Relaxed structures from a DFT study of the gas-phase protolysis Al(CH3)(NH2)2 + NH3 → Al(NH2)3 + CH4

They can include metastable forms and fragments. Learned potentials proposed many of the starting structures.

The reactants' complex (1 Al, 1 C, 10 H and 3 N atoms, singlet), relaxed in ωB97X-D3(BJ):
15
pbc="F F F"
Al 0.217 0.251 -0.073
C 0.166 0.228 1.895
H 0.505 -0.737 2.315
H 0.82 1.005 2.329
H -0.849 0.411 2.293
N -0.642 1.599 -0.945
H -1.121 2.329 -0.436
H -0.293 1.994 -1.806
N 1.684 -0.399 -0.939
H 2.077 0.077 -1.738
H 2.441 -0.835 -0.433
N -1.095 -1.297 -0.527
H -0.578 -1.929 -1.133
H -1.478 -1.819 0.253
H -1.855 -0.877 -1.055
